α-CaF2, La_Ca-H_i associate, most stable configuration of each charge state by r2SCAN (remark: not checked against measurements) -> lowest principal value of the elastic dipole (positive if it expands the crystal) (charge 0) 6.2 eV, middle principal value of the elastic dipole (positive if it expands the crystal) (charge 0) 7.9 eV, highest principal value of the elastic dipole (positive if it expands the crystal) (charge 0) 7.9 eV
single adatom of Hf at a step of type A (square microfacet) on Cu(111) by RPBE (remark: the same calculation in r2SCAN+rVV10 missed its lab check on metal adatoms; the adatom is metastable, as it's lower once it enters or rearranges the surface) -> adsorption energy at the step's foot, from the free atom (negative if bound) -4.693 eV
beta-Ga2O3 (space group C2/m), Mn on Ga's site, octahedral Ga site, charge +1, 3 unpaired electrons, no free-carrier scattering, 1e20 defects/cm³, 300 K, relaxation-time approximation by PBEsol (partly with r²SCAN force constants) + T-matrix and Boltzmann transport (remark: the same calculation in r2SCAN missed its lab check on dopants that give free carriers; the defect's scattering is probably a little low; leaves out scattering by the defect's spin or reorientation) -> phonon frequency (below which 50% of the heat is carried) 2.2 THz, phonon mean free path (below which 50% of the heat is carried) 78 nm
TaC (space group Fm-3m, No. 225), V_C–P complex, P coordination: 6 Ta, incl. E_f(V_C) vs. elemental C, P source: P2 gas by r2SCAN (remark: not checked against measurements) -> solution energy (without zero-point energy) 1.22 eV, solution energy (with zero-point energy) 1.28 eV
polar orthorhombic HfO2 (space group Pca21, No. 29), N_O center, net charge +3, oxygen site of coordination number 3, defect symmetry C1 by HSE06 at r²SCAN's lattice -> mean distance from N to 2 O neighbours (for the defect's N) 1.430 Å
α-cristobalite SiO2(101) with 4.9 NH2 per nm², etch step (*O)3Si(NH2) + HF(g) → (*O)2SiF(NH2) + *OH (HF breaking the Si-O back bond), lateral cell size: 1.63 nm² by HSE06-D3(BJ)//r²SCAN+rVV10 (remark: the saddle covers only a later part of the step; the surface is metastable, as it has a lower form) -> theoretical gap of the thin slab with its surface states (at the transition state) 5.66 eV
a Si dangling bond (backed by three Si) near the interface of Al2O3 on Si(001), 0.9 Å into the Si from interface 1, the upper (001) face of Si against Al2O3, total charge 0, reaction: Si-H + NH3 → Si-NH2 + H2 by HISS (remark: one path at one site in one model; an end point may not be fully relaxed; more than one step, with one saddle converged; not checked against measurements) -> reverse barrier 1.64 eV
Si(111) with a full monolayer of F, one bound to each top Si atom, C atom (in C2H6AlCl; bonded to 3 H and Al; one of 2 alike) of reacted AlMe2Cl (turned into C2H6AlClF (with F from the slab, on Si)), adsorbed at an areal density of 0.87/nm² by PBEsol ΔSCF on r²SCAN+rVV10 geometries (remark: its lab check passed, but had no case like this; an idealized termination; other products may be lower) -> core-level C 1s binding energy (from the vacuum level of the adsorbate-free surface, calibrated to one measured line) 289.16 eV
amorphous In-Ga-O with In:Ga = 2:1, O atom (neighbours Ga at 1.84 Å (which has 4 O), In at 2.12 Å (6 O), In at 2.15 Å (5 O); 3.04 Å from the defect) at interstitial H (charge -1; as H on metal; nearest metals In at 1.7 Å, In at 2.7 Å, In at 2.9 Å, In at 3.3 Å and In at 3.4 Å) by LAK on r²SCAN geometries (remark: such values missed their lab check; a learned potential made the glass; usually not the lowest form at this charge; includes a lasting rearrangement of the glass) -> quadrupole coupling C_Q of ¹⁷O 4.51 MHz, field-gradient asymmetry η 0.52
amorphous In-Ga-O with In:Ga = 1:5, O atom (neighbours Ga at 1.86 Å (which has 4 O), Ga at 1.87 Å (4 O), Ga at 1.89 Å (4 O)), non-defective cell, melt-quench realization 5, spectrum broadened by 1 eV, photon energies calibrated using the experimental ZnO peak by LAK with a full core hole on r²SCAN geometries (remark: such values missed their lab check; a learned potential made the glass) -> onset of the O K-edge absorption (where the cross-section reaches 0.25 Mb) 533.17 eV, centroid of the O K-edge absorption (over 528 to 548 eV) 538.99 eV, peak energy of the O K-edge absorption (1st of 4 peaks) 534.6 eV, peak energy of the O K-edge absorption (2nd of 4 peaks) 537.2 eV, peak energy of the O K-edge absorption (3rd of 4 peaks) 540.2 eV, peak energy of the O K-edge absorption (4th of 4 peaks) 546.6 eV
cubic Y2O3 (space group Ia-3), In migration by the interstitial mechanism, path: the lowest for long-range travel, charge +3 by r2SCAN (remark: a rival form or path lies close; not checked against measurements) -> migration barrier at a hydrostatic volume change of -1.5% 1.551 eV, migration barrier at a hydrostatic volume change of +1.5% 1.380 eV, migration barrier at -2% biaxial strain in the (001) plane in the most favourable orientation 1.355 eV, migration barrier at +2% biaxial strain in the (001) plane in the most favourable orientation 0.975 eV, migration barrier at -1% strain under uniaxial stress along [110] in the most favourable orientation 1.397 eV, migration barrier at +1% strain under uniaxial stress along [110] in the most favourable orientation 1.284 eV
a free-standing (010) film of 2 cation layers cut from polar orthorhombic (Pca21) ZrO2, polar axis c, with 2 H2O taken up on each face per 27 Å² cell by HSE06 on r²SCAN+rVV10 geometries (remark: the same calculation in r2SCAN+rVV10 missed its lab check; the bare film is only metastable) -> energy change from the bare film (per H2O taken up, negative if favorable) -1.360 eV
single Pb atom on freestanding 1H-MoTe2 monolayer with one Te vacancy in the top Te layer, as-landed position, atom supplied from below by r²SCAN+rVV10 (remark: this method missed its lab check) -> height above the sheet's mid-plane -4.22 Å
GB diffusion of Au in the Σ5 (310)[001] symmetric tilt GB of fcc Rh by r2SCAN (remark: this method missed its lab check) -> segregation energy from its most stable site in bulk Rh (negative if bound) -0.64 eV
polar orthorhombic (Pca21) HfO2 with Y on 12.5% of the cation sites and Mo on 6.25% of the cation sites, stress-free, one quasi-random Hf26Y4Mo2O64 cell, single domain, axis 1 the long one and 3 along the polarization as counted from fluorite by LDA (remark: not checked against measurements) -> elastic constant C44 87 GPa, elastic constant C55 83 GPa, elastic constant C66 120 GPa
W substituting for Mo at the (211) twin boundary in C11b MoSi2, one solute atom per 0.85 nm² by RPBE (remark: not checked against measurements) -> Rice-Wang change in the work of separation per solute atom (negative if embrittling) (solute at its most stable site on either fracture surface) 0.00 eV
N-on-O substitutional defect near the amorphous HfO2/amorphous In3GaZn2O8 heterointerface, interface 1, depth 0.5 Å into a-In3GaZn2O8, CN(Ga) = 1, CN(Hf) = 1, CN(Zn) = 1 by TASK (remark: one site in one model; a metastable level in HSE06; the glass itself may hold the carrier; includes a wider rearrangement of the stack; not converged with the cell's size; its depth differs with its charge; the same calculation in HSE06 missed its lab check) -> transition level above valence band of amorphous In3GaZn2O8 (+5/+4) 1.14 eV, transition level above valence band of amorphous In3GaZn2O8 (+4/+3) 0.14 eV
amorphous GeSe, reaction Ge-Se + H2O → Ge-OH + H-Se of one molecule with one Ge-Se bond, at one 2.37 Å bond picked as typical, with the attacked Ge bonded to 2 Se and 2 Ge, and the leaving Se to 2 Ge at an angle of 107° to the bond by PBE0-D3(BJ) on r²SCAN+rVV10 geometries (remark: barely checked against measurements; a learned potential made the glass; other bonds change too; probably about 0.2 eV too low, to judge by coupled cluster on molecules; the highest of 2 saddles; includes the molecule's move from another atom, where it may react more easily) -> activation barrier (from the molecule's lowest state beside the bond) 0.99 eV
AbA BcB-stacked Janus bilayer MoSSe (S-Mo-Se/Se-Mo-S), under 4 GPa of vertical compressive stress, atomic planes lettered upward, capitals mark anions by rev-vdW-DF2 (remark: not checked against measurements; sensitive to the choice of valence shells) -> interlayer spacing between the facing atomic planes 2.868 Å
beta-Si3N4 (space group P63/m, No. 176), Al_Si-Si_N associate, N site with Si coordination number 3 and average bond distance 1.73 Å, supercell moment 1 μB for charge +3, 0 μB for charge +2, metastable atomic arrangement for charge +3 by DD-r²SCAN (remark: it has rearranged away from the named sites; one charge is never the lowest (negative U); such values missed their lab check) -> vertical emission energy if radiative (electron capture at charge +3) 5.40 eV, vertical photoionization energy (hole release from charge +3) 1.56 eV
RuAl (space group Pm-3m, No. 221), Re_Ru center by optB86b-vdW on r²SCAN geometries (remark: not checked against measurements) -> solution energy (against bulk Re and bulk Ru) 1.22 eV
GaN, Li_Ga-Mn_Ga associate, charge 0, Cs symmetry, local vibrational mode: the highest of 7, mostly of atoms other than the defect's Li by HSE06 at r²SCAN's lattice -> harmonic wavenumber 798 cm-1
unpassivated GaAs(110) surface, etch step *GaCl + Cl2(g) → *GaCl-Cl + Cl (on 1 As), where Cl is shared with Ga (Cl2 splitting its Cl-Cl bond; once the site has reacted with 1 Cl2), lateral cell size: 1.35 nm² by HSE06-D3(BJ)//r²SCAN+rVV10 (remark: not checked against measurements; a barrierless path may exist; a higher saddle may lie on the way; a lower path may exist; the molecule first splits at other atoms; the saddle covers only a later part of the step; the saddle covers only part of the step) -> reverse barrier 0.18 eV
ordered ZnSe0.25S0.75 (space group P-43m, No. 215), Ru_i center, chemically ordered alloy, elemental reservoirs (Δμ_i = 0 for all species) by HSE06 (remark: a lower state may be missing; a hybrid suits this metal reservoir poorly; not checked against measurements) -> formation energy with Fermi level in mid gap 2.98 eV, most stable charge with Fermi level in mid gap 1 e, formation energy with Fermi level at valence band top (charge +2) 0.20 eV, formation energy with Fermi level at valence band top (charge +1) 1.46 eV, formation energy with Fermi level at valence band top (charge 0) 3.57 eV
near-interfacial Ga_i defect in an a-Al2O3/a-InGaZn4O7 stack, 4.6 Å into the amorphous Al2O3 from interface 2, bonded to 4 O at charge +3, bonded to 1 O at charge +1, Fermi level at the VBM of amorphous InGaZn4O7, against α-Ga by HISS (remark: one site in one model; includes a wider rearrangement of the stack; the defect moves or rebonds away from this site; not converged with the cell's size; its depth differs with its charge; a hybrid's energy for a metal is a doubtful reference; not checked against measurements) -> formation energy (charge +3) -10.46 eV
AlSb (space group F-43m, No. 216), under uniaxial tension along [110], all other stress components relaxed by r2SCAN -> true tensile stress (at 1% tensile strain) 0.86 GPa, true tensile stress (at 2.5% tensile strain) 2.03 GPa, true tensile stress (at 5% tensile strain) 3.84 GPa, true tensile stress (at 7.5% tensile strain) 5.43 GPa, true tensile stress (at 10% tensile strain) 6.81 GPa, true tensile stress (at 12.5% tensile strain) 8.00 GPa
S transport along the coincidence interface of Rh(111) with α-Al2O3(0001), Al-terminated, 3:1 supercell match, relative rotation 30°, with the strain (-2.2% and -2.2%) applied to Al2O3 by r2SCAN (remark: this method missed its lab check; an idealized interface; the cell's two interfaces act on each other across the thin layer) -> segregation energy from its most stable site in bulk Rh (negative if bound) -1.15 eV
bare (111)-oriented gold surface, ordered monolayer of the phosphonic acid C6H2F5O3P (R-PO(OH)2 → RPO3H* + ½ H2, R = pentafluorophenyl), 3.92 molecules per square nanometre, with 2 in the computational cell by BEEF-vdW on rev-vdW-DF2 geometries (remark: not checked against measurements; without the herringbone reconstruction) -> reaction energy per molecule (from the uncoated surface and the gas, negative if favourable) -0.34 eV, work function of the uncoated surface 5.39 eV
bare (111)-oriented iridium surface, ordered monolayer of the amine C10H6F17N (R-NH2 → RNH2*, R = 1H,1H,2H,2H-perfluorodecyl), 2.62 molecules per square nanometre, with 1 in the computational cell by rev-vdW-DF2 (remark: this kind of calculation missed its lab check; such changes were mostly too negative) -> change in work function on coating -1.33 eV
Cl-exchanged Ge(111):H (one H per top Ge atom) with 7.2 H per nm² converted to Cl, in-plane supercell area: 1.25 nm2 by r²SCAN+rVV10 (remark: from a provisional projection) -> mean Cl-Ge ICOHP (added Cl bonded to 1 Ge) -6.47 eV, mean Cl-Ge bond order ICOBI (added Cl bonded to 1 Ge) 0.91
bare (110)-oriented molybdenum surface, surface Mo atom (bonded to 10 Mo, and to C and Ru of the adsorbate; level with the adsorbate-free surface's top heavy atom) beside intact adsorbed (2,4-dimethylpentadienyl)(ethylcyclopentadienyl)ruthenium, adsorbed at an areal density of 0.89/nm² by r²SCAN on r²SCAN+rVV10 geometries (remark: partly dissociated, with a bond stretched by over 18%) -> Bader charge of Mo (ground state) 0.37 e, Bader charge of Mo (with the core hole, counting its charge) -0.10 e
4H-SiC (space group P63mc, No. 186), Sc_Si-Si_C associate, 4H polytype, charge 0, spin 1/2, on the quasi-cubic site of C and the quasi-cubic site of Si, about C3v symmetry, nucleus: Sc with 4 C at 2.07 to 2.28 Å and 4 Si at 2.53 to 2.63 Å, part of the defect, 2.53 Å from the atom with the most spin by r²SCAN on HSE06 geometries (remark: not checked against measurements) -> quadrupole coupling eQVzz/h of ⁴⁵Sc -27.9 MHz